When the band of the umbrella of CH3 bonded to N (mixed with the antisymmetric deformation of CH3 bonded to N; 6 modes per cell) at the reacting site after the step La-O-H* + Hf(NMe2)4 → La-O-Hf(NMe2)3* + HNMe2 (earlier: LaCp3 binds at O-H and loses Cp as CpH, then H2O replaces the grafted group's Cp with OH, releasing CpH (twice)) on hydroxylated α-cristobalite SiO₂(101) (single silanols, 4.9 OH/nm²) (cell area 1.6 nm²) is calculated with rev-vdW-DF2 (remark: not checked against measurements; other bonds also changed, which the equation doesn't show; the product may have lower forms), the IR band intensity per simulation cell (electric field along the surface normal) is 1.7 km/mol.